[SCAN] rhombohedral Zr₂Hf₂C₃N in R3m, uniaxially strained by +3% along [0001]: density of states within about 0.2 eV of the Fermi energy = 0.160 states/eV per atom
[MS2] hexagonal vanadium diboride: density of states within about 0.2 eV of the Fermi energy = 0.394 states/eV per atom, mean Fermi velocity ⟨vF⟩ = 5.054 10⁵ m/s
[GGA-PBE] trigonal ordered Si₀.₅Ge₀.₂₅Sn₀.₂₅ in P3m1: density of states within about 0.2 eV of the Fermi energy = 0.029 states/eV per atom
[GGA-PBE] tetragonal ruthenium aluminide in P4/mmm, fixed RuNi cell: density of states within about 0.2 eV of the Fermi energy = 0.981 states/eV per atom, mean Fermi velocity ⟨vF⟩ = 5.163 10⁵ m/s
[LDA] AlCu in P-6m2, +1.6% biaxial strain in the (0001) plane: density of states within about 0.2 eV of the Fermi energy = 0.253 states/eV per atom, E_strain = 4.146 meV per atom, average in-plane stress (tensile positive) = 3.088 GPa
[GGA-PBE] tetragonal NaAs in P4/mmm: density of states within about 0.2 eV of the Fermi energy = 0.357 states/eV per atom
[WC] trigonal Ni₂Co₄FeMn in P3m1, (0001) in-plane biaxial strain of +2%: density of states within about 0.2 eV of the Fermi energy = 1.117 states/eV per atom, spin polarization around the Fermi energy = -34.25 %, largest local magnetic moment (spin contribution) = 2.489 Bohr magnetons
[GGA-PBEsol] monoclinic Mn₂CdMgO₄ in Pm: density of states within about 0.2 eV of the Fermi energy = 0.121 states/eV per atom, spin polarization around the Fermi energy = 71.60 %, largest local magnetic moment (spin contribution) = 4.337 Bohr magnetons
[GGA-PBE] trigonal Nb₄TaCN₄ in P3m1: density of states within about 0.2 eV of the Fermi energy = 0.309 states/eV per atom
[PW91] trigonal Pb₃Si₃C₂ in P3m1: density of states within about 0.2 eV of the Fermi energy = 0.403 states/eV per atom
[GGA-PBE] tetragonal Al₂CuNi in P4/mmm, (001) in-plane biaxial strain of +3.6%: density of states within about 0.2 eV of the Fermi energy = 0.265 states/eV per atom, mean Fermi velocity ⟨vF⟩ = 8.814 10⁵ m/s, E_strain = 12.99 meV per atom, average in-plane stress (tensile positive) = 4.474 GPa
[LDA] tetragonal Al₄CuPt in P4/mmm, at 4 GPa: density of states within about 0.2 eV of the Fermi energy = 0.352 states/eV per atom
[GGA-PBEsol] tetragonal Zn₂Ni₅Fe₃ in P4/mmm, (001) in-plane biaxial strain of +1.5%: density of states within about 0.2 eV of the Fermi energy = 0.635 states/eV per atom, spin polarization around the Fermi energy = -41.31 %, largest local magnetic moment (spin contribution) = 2.720 Bohr magnetons
[GGA-PBE] tetragonal TaTiC₂ in P4/mmm, fixed ZrTaC₂ cell: density of states within about 0.2 eV of the Fermi energy = 0.342 states/eV per atom, mean Fermi velocity ⟨vF⟩ = 6.237 10⁵ m/s
[LAK] tetragonal In₂Ti₃Zr₃C₂ in P4mm: density of states within about 0.2 eV of the Fermi energy = 0.580 states/eV per atom
[GGA-PBE] hexagonal W₄HfC₅ in P-6m2: density of states within about 0.2 eV of the Fermi energy = 0.358 states/eV per atom
[r²SCAN] TaTiRu2Co2 in Imm2, -4.5% biaxial strain in the (010) plane, other dimensions held: density of states within about 0.2 eV of the Fermi energy = 1.035 states/eV per atom, E_strain = 114.6 meV per atom, average in-plane stress (tensile positive) = -32.78 GPa
[LDA] orthorhombic SnIn₃ in Cmmm, (010) in-plane biaxial strain of +1.5%: density of states within about 0.2 eV of the Fermi energy = 0.453 states/eV per atom, E_strain = 3.062 meV per atom, average in-plane stress (tensile positive) = 1.208 GPa
[GGA-PBEsol] cubic TlCe₃ in Pm-3m, (001) in-plane biaxial strain of +2%: density of states within about 0.2 eV of the Fermi energy = 3.335 states/eV per atom, mean Fermi velocity ⟨vF⟩ = 1.189 10⁵ m/s, spin polarization around the Fermi energy = 40.37 %, largest local magnetic moment (spin contribution) = 0.689 Bohr magnetons, E_strain = 3.373 meV per atom, average in-plane stress (tensile positive) = 1.260 GPa
[GGA-PBEsol] trigonal AlInNSb in P3m1: density of states within about 0.2 eV of the Fermi energy = 0.240 states/eV per atom
[GGA-PBEsol] orthorhombic Cu₃Co in Cmmm: density of states within about 0.2 eV of the Fermi energy = 0.691 states/eV per atom, mean Fermi velocity ⟨vF⟩ = 3.395 10⁵ m/s, spin polarization around the Fermi energy = -49.10 %, largest local magnetic moment (spin contribution) = 1.342 Bohr magnetons
[LDA] cubic Ba₂AsSbS₆ in Fm-3m: density of states within about 0.2 eV of the Fermi energy = 0.451 states/eV per atom
[revPBE] cubic IrSrPb₂O₆ in Fm-3m: density of states within about 0.2 eV of the Fermi energy = 0.649 states/eV per atom
[WC] trigonal praseodymium(III) oxide in P-3m1: density of states within about 0.2 eV of the Fermi energy = 1.891 states/eV per atom, spin polarization around the Fermi energy = 100 %, largest local magnetic moment (spin contribution) = 1.907 Bohr magnetons